Computed values

Formula & Theory & Remark & log10 of the thermal desorption rate constant k_des in s⁻¹ at 200 °C & log10 of the thermal desorption rate constant k_des in s⁻¹ at 300 °C & log10 of the thermal desorption rate constant k_des in s⁻¹ at 400 °C \\
\hline
AlBr3 on the γ-TiAl(110) surface terminated by Al & detailed balance with unit sticking on rev-vdW-DF2 & this method missed its lab check on binding energies & -5.0 & -1.3 & 1.3 \\
SiH3Cl* on tetragonal MoSi2(110) (Mo/Si termination) & detailed balance with unit sticking on rev-vdW-DF2 & this method missed its lab check on binding energies & -0.3 & 2.6 & 4.6 \\
adsorbed CH3CH2CH3 on Ru(10-11) & detailed balance with unit sticking on r2SCAN+rVV10//rev-vdW-DF2 & the same calculation in rev-vdW-DF2 missed its lab check on binding energies & 9.1 & 10.1 & 10.8 \\
SiBr2Cl2* on Si-terminated t-WSi2(112) & detailed balance with unit sticking on rev-vdW-DF2 & this method missed its lab check on binding energies & 12.4 & 13.1 & 13.6 \\